SevenNet-0 (machine-learned potential) run on NbTiC2 (#166) finished: formation energy = -0.75 eV/atom
PBEsol run on Cs2ClBr (#166) finished: formation energy = -1.95 eV/atom
PET-OMAD-S (machine-learned potential) run on Nb3Ta2N5 (#166) finished: formation energy = -1.16 eV/atom
PBE run on Sn3ZrS6Te2 (#8) finished: formation energy = -0.53 eV/atom
PBEsol run on Al2Y5LaO12 (#8) finished: formation energy = -3.53 eV/atom
PET-MAD-S 1.6 (machine-learned potential) run on SnNb2Te6, sheet finished: formation energy = -0.37 eV/atom
PBEsol run on Bi3Ca6Br2Cl (#157) finished: formation energy = -1.34 eV/atom
r2SCAN+rVV10 run on VWZr2N4 (#8) (remark: doubtful: it includes the strain energy of another functional's geometry) finished: formation energy = -1.20 eV/atom
PET-OMat-S (machine-learned potential) run on TlGa3In2Sb6 (#25) finished: formation energy = -0.07 eV/atom
PBEsol run on W2NbGe6 (#21) finished: formation energy = -0.12 eV/atom
r2SCAN run on MoWSi4 (#3) (remark: doubtful: it includes the strain energy of another functional's geometry) finished: formation energy = -0.33 eV/atom
LDA run on SnPbSi4Ge6 (C222) finished: formation energy = 0.12 eV/atom